Task: estimate the PET-MAD, on structures that it relaxed and DFT didn't result for the (210) surface of TaRuAs (space group Pnma) (remark: on (210), nearest to Ta).
Answer: barrier to splitting gaseous N2 by a learned potential, which relaxed the structures 1.10 eV, barrier to splitting adsorbed N2 by a learned potential, which relaxed the structures 1.70 eV, transition-state energy for splitting N2 by a learned potential, which relaxed the structures 1.10 eV and energy of N2's fragments side by side by a learned potential, which relaxed the structures -0.28 eV